DFT results

- F12 H1 Ir2 Na5 (C2), no spin: r²SCAN ρ 4.64 g/cm^3, cohesive energy (E_coh) 3.90 eV atom⁻¹
- aurous chloride (P4_2/ncm): r²SCAN+rVV10 ρ 7.93 g/cm^3, formation energy with respect to competing phases 20 meV per atom, cohesive energy (E_coh) 2.86 eV atom⁻¹ [expt.: AuCl (I41/amd): density 7.57 g/cm³, cohesive energy 526 kJ/mol (heats of formation)]
- RbK2Au3P2 (rubidium potassium gold phosphide) (R-3m): r²SCAN ρ 6.20 g/cm^3, formation energy with respect to competing phases -11 meV per atom, cohesive energy (E_coh) 3.03 eV atom⁻¹
- LaTiNbO6 (lanthanum titanium niobium oxide) (Cc): r²SCAN ρ 5.25 g/cm^3, formation energy with respect to competing phases 20 meV per atom, cohesive energy (E_coh) 6.94 eV atom⁻¹
- RbBi2F7 (rubidium bismuth fluoride) (Pmmn): GGA-PBEsol ρ 5.84 g/cm^3
- Al4 Sb1 Se12 Y3 (Pm): r²SCAN+rVV10 ρ 4.33 g/cm^3, formation energy with respect to competing phases 33 meV per atom, cohesive energy (E_coh) 4.48 eV atom⁻¹
- scheelite-type calcium molybdenum oxide (I4_1/a): r²SCAN ρ 4.27 g/cm^3, cohesive energy (E_coh) 5.93 eV atom⁻¹ [expt.: density 4.256 g/cm³ (powellite, tetragonal, X-ray)]
- C1 Ge2 Sc4 (I4/mmm): r²SCAN ρ 4.21 g/cm^3, formation energy with respect to competing phases -10 meV per atom, cohesive energy (E_coh) 5.39 eV atom⁻¹, density of states at the Fermi level 0.08 per eV per atom
- La3Co intermetallic (Immm): r²SCAN+rVV10 ρ 6.26 g/cm^3, formation energy with respect to competing phases 86 meV per atom, cohesive energy (E_coh) 4.37 eV atom⁻¹, density of states at the Fermi level 1.19 per eV per atom
- Br3 Cs1 Si1 (R3m): r²SCAN+rVV10 ρ 3.87 g/cm^3, formation energy with respect to competing phases 139 meV per atom, cohesive energy (E_coh) 3.14 eV atom⁻¹
- LaTc2Si2 (lanthanum technetium silicide) (I4/mmm): r²SCAN ρ 7.04 g/cm^3, formation energy with respect to competing phases 10 meV per atom, cohesive energy (E_coh) 5.79 eV atom⁻¹, density of states at the Fermi level 0.65 per eV per atom
- scheelite-type strontium molybdate(VI): rev-vdW-DF2 ρ 4.67 g/cm^3 [expt.: density 4.662 g/cm³ (298 K)]